monoclinic gallia, Br(O), +2 charge state, spin-1/2, at the O site with 3 Ga neighbors at an average distance of 1.91 Å, near-C1 symmetry by hybrid DFT (HSE06) (remark: this charge is never the stable one) -> summed spin population Σρ(Br) 0.25 electrons, summed spin population Σρ(Ga) 0.00 electrons, summed spin population Σρ(O) 0.75 electrons